r2SCAN ΔSCF gives an O atom (bonded to 1 Zr at 2.12 Å, 2 W at 2.15 to 2.17 Å and 1 La at 2.53 Å; bonded to the added La; 1.5 Å outside the electrode's outer plane that the polarization points towards) at La on Zr's site (2.7 Å into the orthorhombic Hf0.5Zr0.5O2 from the electrode's outer plane that the polarization points towards) in a stack of orthorhombic Hf0.5Zr0.5O2 capacitor with W(001) electrodes and 6.0 excess oxygen atoms per nm² (remark: atoms' shifts narrowly missed their lab check; one small model of the interface; the stack has a lower, rebuilt form; includes a wider rearrangement of the stack; the shift's zero is unsure by a few tenths of an eV) an O 1s core-level shift vs. the average line 3–5.5 Å from the metal in pristine orthorhombic Hf0.5Zr0.5O2 of -0.03 eV.

PBEsol ΔSCF on r2SCAN+rVV10 geometries predicts that an O atom (in C2H8NOTi; bonded to H and Ti) of the adsorbed product of the step (O)2Ti(NMe2)2* + H2O → (O)2Ti(NMe2)(OH)* + HNMe2 (earlier: Ti(NMe2)4 binds at O-H and loses NMe2 as HNMe2, then the grafted group loses NMe2 as HNMe2 to another O-H) on TiO2(001) (anatase, hydroxylated, terminal OH at 4.7 nm⁻²) (coverage 0.78 per nm²) (remark: not checked against measurements; the real surface's full reconstruction is left out; one NMe2 had taken a further hydrogen beforehand, which the equation doesn't show; the product may have lower forms) has a XPS chemical shift of O 1s vs. O bonded to 2 H in H2O(g) of -2.36 eV.

HSE06 ΔSCF gives an O atom (bonded to 2 Si at 1.60 to 1.67 Å with an angle of 119°; 4.6 Å from the defect's centre; 1.8 Å into the amorphous SiO2 from the interface) at an O vacancy with 2 La in place of Hf and Zr beside it (charge 0; 0.8 Å into the orthorhombic Hf0.5Zr0.5O2 from the interface) in a stack of orthorhombic Hf0.5Zr0.5O2(100)/amorphous SiO2 stack (remark: atoms' shifts narrowly missed their lab check; one small model of the interface; the alloy is an ordered stand-in; includes a wider rearrangement of the stack; atoms move off their sites) a ΔEB(O 1s) relative to the same atom in the defect-free system of 2.38 eV.

r2SCAN ΔSCF gives an O atom (neighbours In at 2.03 Å (which has 4 O), In at 2.10 Å (6 O), In at 2.20 Å (5 O); 2.63 Å from the defect) at an O vacancy holding two H (charge 0; as two H on metals; the missing O was bonded to 3 In and 1 Ga; nearest metals Ga at 2.1 Å, In at 2.2 Å, In at 2.2 Å, In at 2.3 Å and In at 3.6 Å) in a-In-Ga-O (cation ratio In:Ga = 3:1) (remark: not checked against measurements; a learned potential made the glass) a ΔEB(O 1s) with respect to the pristine-film O average of -0.58 eV.

HSE06 ΔSCF on r2SCAN geometries predicts that an O atom (of a hydroxyl; neighbours Ga at 1.98 Å (which has 4 O), Zn at 2.05 Å (4 O), In at 2.23 Å (6 O); H at 1.023 Å; 1.02 Å from the defect) at interstitial H (charge +1; as a hydroxyl; nearest metals Zn at 2.4 Å, Ga at 2.5 Å, In at 2.6 Å, In at 2.8 Å and In at 2.9 Å) in amorphous In-Ga-Zn-O (In:Ga:Zn = 4:1:1) (remark: a learned potential made the glass; without the cell's charged background, about 0.2 eV higher per unit of positive charge) has a ΔEB(O 1s) with respect to the pristine-film O average of 2.23 eV.

LAK ΔSCF on r2SCAN geometries gives an O atom (neighbours Ga at 1.91 Å (which has 4 O), Zn at 2.00 Å (4 O), Zn at 2.00 Å (4 O), Zn at 2.04 Å (4 O)) in a-Ga-Zn-O (cation ratio Ga:Zn = 1:2) (defect-free, quenched sample 5) (remark: not checked against measurements; a learned potential made the glass) a ΔEB(O 1s) with respect to the pristine-film O average of 0.31 eV.

HSE06 ΔSCF on r2SCAN+rVV10 geometries predicts that an O atom (bonded to C, and to Ga of the surface; O-C 1.17 Å, O-surface Ga 2.17 Å) of intact adsorbed Mo(CO)6 on bare β-Ga2O3(010) (coverage 0.73 per nm²) (remark: not checked against measurements; the surface is metastable, as it has a lower form) has a ΔEB(O 1s) vs. O bonded to C in gas-phase molybdenum hexacarbonyl of -0.20 eV.

r2SCAN ΔSCF on HSE06 geometries gives an O atom (bonded to 2 Si at 1.61 to 1.68 Å with an angle of 135°; 1.6 Å from the defect's centre; 0.1 Å into the Si from the interface) at a Si dangling bond (backed by two Si and one O) (charge +1; 1.0 Å into the Si from the interface) in a stack of HfSiO4/Si(001) (remark: atoms' shifts narrowly missed their lab check; one small model of the interface; includes this model's interface dipole) an oxygen 1s binding energy minus its average over the interior of the amorphous HfSiO4 lacking the defect of 0.31 eV.